Ti3Mo4 in I4/mmm, -0.8% biaxial strain in the (001) plane | MS-PBEl | density of states within about 0.2 eV of the Fermi level: 1.010 states/eV per atom
tetragonal Mg2TiCd in P4/mmm, #123 | WC | density of states within about 0.2 eV of the Fermi level: 0.960 states/eV per atom | mean Fermi velocity: 3.053 10⁵ m/s
Mn2Ir2Co2GaSi in P-4m2, +1.5% biaxial strain in the (001) plane | DFT (PBEsol) | density of states within about 0.2 eV of the Fermi level: 0.376 states/eV per atom | spin polarisation near the Fermi level: 94.16 % | largest spin moment on one atom: 3.270 μB | energy relative to the unstrained cell: 3.966 meV/atom | mean in-plane stress, positive in tension: 3.562 GPa
orthorhombic In2Te in Fmm2, #42, +3.6% shear deformation between [100] and [010] | PBEsol+D3(BJ) | density of states within about 0.2 eV of the Fermi level: 0.322 states/eV per atom | mean Fermi velocity: 6.869 10⁵ m/s